DFT results

Q: What does r2SCAN meta-GGA give for interstitial Au (Au_i) diffusion in anatase titania (I41/amd) (+1 charge state)?
A: The migration barrier (in all three dimensions) is 1.07 eV.

Task: estimate the RPA+ on HSE06's orbitals result for Rb vacancy (V_Rb) diffusion in rock-salt rubidium chloride (-1 charge state).
Answer: migration barrier (one hop, over the shortest distance, 4.68 Å) 0.69 eV